Simulation summary

hydroxylated monoclinic ($\bar{1}$11) HfO$_2$ with surface densities of 2.3 × 10¹⁴ cm⁻² terminal OH, 2.3 × 10¹⁴ cm⁻² bridging OH and 2.3 × 10¹⁴ cm⁻² H$_2$O, F atom (bonded to Hf of the surface; accepting an H bond from O) of reacted XeF2 (split into Xe (with no bond to the surface) and 2 × F (on Hf)), coverage 0.76 per nm² by r2SCAN on r2SCAN+rVV10 geometries (remark: other products may be lower) -> ground-state Bader charge of F -0.76 e, F Bader charge (core-hole state, incl. hole charge) 0.01 e, adsorbate Bader electron gain in the core-hole state (overstates charge transfer) 0.22